Compound & Case & Method & Remark & Isotropic component of the ¹⁷⁷Hf hyperfine tensor [MHz] & ¹⁷⁷Hf dipolar HFC A_dip (A∥ = A_iso + 2A_dip) [MHz] \\
\hline
monoclinic HfO₂ & iridium at the hafnium position (Ir_Hf), charge 0, spin 1/2, about C1 symmetry, nucleus: Hf with 7 O at 2.04 to 2.22 Å, 3.18 Å from the atom with the most spin & r2SCAN on HSE06 geometries & hardly checked against measurements for such a metal; the isotropic part lacks core polarization & 20.6 & 1.06 \\